DFT results

Formula & Space group & System & Functional & Remark & Result \\
\hline
InMe3 adsorbed on Ge(100)-(2×1), with one OH and one H on each dimer, and every OH on the same side of the row & - & coverage 0.78 per nm², reacted: split into InC2H6 (on O) and CH3 (on Ge), 1 In-C bond opened & rev-vdW-DF2//r2SCAN+rVV10 & not checked against measurements; other products may be lower & energy change on reactive adsorption of the gas-phase molecule (negative if exothermic) -1.40 eV \\
gaseous SnMe3(GeH3) & - & name: (germyl)trimethyltin & binary-encounter-Bethe (BEB) theory on Hartree-Fock orbitals with an ωB97M-V threshold & not checked against measurements & Maxwellian EII rate coefficient at kT_e = 2 eV 5.5e-16 m³/s; Maxwellian EII rate coefficient at kT_e = 3 eV 4.3e-15 m³/s; Maxwellian EII rate coefficient at kT_e = 5 eV 2.7e-14 m³/s; Maxwellian EII rate coefficient at kT_e = 10 eV 1.3e-13 m³/s \\
CaNi2As2 & I4/mmm & r2SCAN structure & PBEsol & - & a-axis ρ₀λ figure of merit in the constant-mean-free-path approximation 14.7 ×10⁻¹⁶ Ω m²; (ρ₀λ)_c, constant mean free path 9.05 ×10⁻¹⁶ Ω m²; ρ$_{0λ}$ from the directionally averaged conductivity in the constant-mean-free-path approximation 12.2 ×10⁻¹⁶ Ω m² \\
a-In–Ga–Zn–O with cation ratio In:Ga:Zn = 3:1:2 & - & O vacancy holding two H (charge +1; as two H on metals; the missing O was bonded to 2 In, 1 Ga and 1 Zn; nearest metals In at 2.1 Å, In at 2.1 Å, Ga at 2.3 Å, Zn at 2.8 Å and Ga at 3.3 Å) & LAK on r2SCAN geometries & not checked against measurements; a learned potential made the glass; this form is never the stable one in HSE06 & rms EPR linewidth ΔB$_{rms}$ (whole pattern, In, Ga and H hyperfine structure) 17.2 mT; standard deviation σ of the entire In, Ga and H hyperfine pattern in ESR after removing the nucleus with the largest contribution 9.3 mT; spin participation number divided by the number of atoms in the cell (N ≈ 170) 0.041 \\
clean (0001)-oriented α-Al$_{2}$O$_{3}$ surface & - & surface O atom (bonded to 5 Al; 2.2 Å below the adsorbate-free surface's top heavy atom; one of 2 alike) beside reacted AlMe3 (split into CH3Al (on O) and 2 × CH3 (on Al)), coverage 0.73 per nm² & r2SCAN+rVV10 & other products may be lower & minimum O–Al bond length 1.86 Å; longest O-Al bond distance 2.11 Å \\
[WOCl$_{2}$(OH)(H$_{2}$O)$_{2}$] species in an aqueous medium & - & distorted octahedral, doublet & ωB97M-V/SMD//B3LYP-D4 with no outer waters & - & spin population ρ$_{s}$(W) 0.95 \\
a-In–Ga–Zn–O with cation ratio In:Ga:Zn = 5:1:6 & - & O atom (bonded to 1 In and 3 Zn; 2.57 Å from the defect) at interstitial H (charge -1; as H on metal; nearest metals In at 1.9 Å, In at 1.9 Å, In at 2.8 Å, Zn at 3.0 Å and Zn at 3.2 Å) & r2SCAN & not checked against measurements; a learned potential made the glass; usually not the lowest form at this charge; without the cell's charged background, about 0.2 eV higher per unit of positive charge; with the core hole its sign may differ & initial-state O 1s core-level shift (CLS) from the mean O binding energy in the defect-free film 0.07 eV; initial-state ΔBE(O 1s) vs. the same atom without the defect 0.01 eV \\
gas-phase ion-pair formation e⁻ + MoO2(OEt) → MoO(OEt)⁺ + O⁻ + e⁻ & - & - & r2SCAN-D4//ωB97X-D3(BJ) & not checked against measurements & reaction threshold energy from thermochemistry at 0 K 12.71 eV \\
I⁻ formation from gas-phase PI by electron attachment with loss of atomic P & - & - & ωB97M-V//ωB97X-D3(BJ) & not checked against measurements & reaction threshold energy from thermochemistry at 0 K -0.80 eV \\
P63mc phase of ZnO incorporating 1.2×10²¹ Ti atoms per cm³ in place of 2.78% of its Zn atoms & - & periodic array of neutral dopants, at the undoped r2SCAN lattice, no spin-orbit coupling & TASK on r2SCAN geometries & the same calculation in HSE06 missed its lab check; dopant states pin the Fermi level, so the carrier count is an estimate & shift of the absorption onset to higher energy on filling the rigid bands of the undoped host with as many electrons 1.679 eV; optical effective mass of the undoped host in the rigid-band approximation at the same electron concentration 0.520 m₀; unscreened plasmon energy of the undoped host at matched electron density in the rigid-band approximation (RBA) 2.29 eV \\
gas-phase dissociative electron attachment e⁻ + SiMe2F → SiMeF + CH3⁻ & - & - & ωB97M-V//ωB97X-D3(BJ) & not checked against measurements & reaction threshold energy from thermochemistry at 0 K 2.16 eV \\
monoclinic HfO$_{2}$ (P21/c) with uncompensated O vacancies on 1.56% of O sites & - & clamped to the polar phase's (001) plane at +2% biaxial strain, in its own lowest orientation, Hf32O63 cell & LDA & not checked against measurements & min(a$_{pc}$, b$_{pc}$, c$_{pc}$) 5.070 Å; b$_{pc}$ (a$_{pc}$ ≤ b$_{pc}$ ≤ c$_{pc}$) 5.076 Å; length of the longest pseudocubic cell edge 5.285 Å \\
4H-silicon carbide & - & P replacing Si adjacent to an interstitial H atom, on the hexagonal site of Si, net spin 0 μB at charge +2 and 1 μB at charge +1, in a metastable form at charge +2 & r2SCAN & one charge is never the lowest (negative U); the pair isn't bound at some charges; from an extrapolated curve; such values missed their lab check & E$_{rel}$ (q = +1, from the q = +2 geometry) 1.62 eV \\
gas-phase dissociative ionization e⁻ + GaMe3(NH3) → GaMe3 + NH3⁺ + 2 e⁻ & - & - & B2GP-PLYP-D3(BJ)//ωB97X-D3(BJ) & not checked against measurements & reaction threshold energy from thermochemistry at 0 K 10.73 eV \\
amorphous ternary oxide containing indium and gallium in a mole ratio of 1 to 1 & - & Ga atom (bonded to 6 O; 3.25 Å from the defect) at an O vacancy holding two H (charge 0; as two H on metals; the missing O was bonded to 1 In and 2 Ga; nearest metals Ga at 1.8 Å, In at 2.1 Å, Ga at 2.9 Å, Ga at 3.0 Å and Ga at 3.3 Å) & r2SCAN & such values missed their lab check; a learned potential made the glass; includes a lasting rearrangement of the glass & ⁷¹Ga C_Q -12.0 MHz; electric field gradient asymmetry parameter 0.07 \\
the (11-25)[1-100] symmetric tilt grain boundary in hcp Ti & - & - & r2SCAN + Landauer transport & this method missed its lab check; a lower structure may exist; may depend on the cell's size; its magnetic state is unsure & RA 3.93 fΩ m²; average electron reflection coefficient 72.4 %; ballistic Landauer conductance per unit area 0.1841 ×10¹⁵ S/m² \\